Calculated properties

A Sc dopant on a Ti site in a sheet of ordered Hf₀.₂₅Zr₀.₂₅Ti₀.₅S₂ (on 1 of 6 sublattice sites) was studied in DFT-HSE06 (remark: doubtful: it includes the strain energy of another functional's geometry), where its substitution energy E_sub equals 0.0 eV.
Within HSEsol, a (110)-oriented surface of CuIr₈ (I4/mmm) (d_slab = 22.9 Å) is found to have a work function Φ of 5.8 eV.
Ag3Cd2HgP3S12 (C2) was studied in DFT (LDA), where its theoretical bandgap energy equals 1.7 eV.
A (110)-oriented surface of Ag₄Au₅Zn₄ (I4/m) (d_slab = 21.3 Å) was studied in DFT-PBEsol, where its work function Φ equals 4.2 eV.
Within optB86b-vdW, GaIrSc (Pnma) is found to have an average DOS within approximately ±0.4 eV of the Fermi level of 0.543 states/eV per atom.
Within MS-B86bl, a (110) thin film of AgMgY₂ (approximately 10 Å thick, with Cd on the outermost Ag sites) is found to have a work function Φ of 3.7 eV.
Within DFT-HSE06, Sr6HfO8 (Fm-3m) is found to have a theoretical largest eigenvalue gap in the neighborhood of the Fermi level of 5.269 eV and a theoretical E_LUMO − E_HOMO of 5.269 eV.
Within DFT-HSE06, a (110)-oriented surface of InPSr (P4/nmm) (d_slab = 9.1 Å) (remark: doubtful: it includes the strain energy of another functional's geometry) is found to have a γ_surf of 0.4 J/m2.